ZnIn2GeN4 (I-4) | r2SCAN meta-GGA | ρ_calc: 6.59 g/cc | E_hull (compound itself excluded from the hull): 34 meV per atom | atomization energy per atom: 3.83 eV/atom
Ca2MgCdAs2Te (R3m) | the RPA on formation and cohesion (on r²SCAN's orbitals) | RPA energy of formation ΔE_f: -1.17 eV/atom | atomisation energy per atom within the random phase approximation (RPA): 3.08 eV/atom